Calculated properties

| Compound | Space group | System | Method | Remark | Result |
|---|---|---|---|---|---|
| Ba3Nb4O12 | Im-3m | temperature: 300 | Boltzmann equation in PBEsol | without scattering by electrons; metallic, and in good metals electrons carry most of the heat; the lattice part leaves out scattering by electrons, so may be too high | isotropic average of κph at T = 300 K from the Peierls-Boltzmann equation at the PBEsol level 9.30 W/(m K); phonon thermal conductivity κph in the direction where it is lowest, from the Boltzmann equation with the PBEsol functional at 300 K 9.30 W/(m K); κL,max/κL,min at 300 K from the PBEsol phonon BTE 1.00 |
| AgZn2InSe4 | I-42m | temperature: 300 | Boltzmann equation in PBEsol | - | isotropic average of κph at T = 300 K from the Peierls-Boltzmann equation at the PBEsol level 3.01 W/(m K); phonon thermal conductivity κph in the direction where it is lowest, from the Boltzmann equation with the PBEsol functional at 300 K 2.92 W/(m K); κL,max/κL,min at 300 K from the PBEsol phonon BTE 1.05; phonon ⟨Γ/ω⟩ at 300 K (PBEsol, BTE) 2.61 %; relative contribution of phonon coherences to the lattice thermal conductivity at 300 K (BTE, PBEsol) 3.64 % |